DFT results

Crystal & Theory & Remark & BDE at 0 K [eV] \\
\hline
gas-phase dissociation LaH(OiPr)2 → La(OiPr)2 + H & ωB97M-V//ωB97X-D3(BJ) & not checked against measurements & 2.88 \\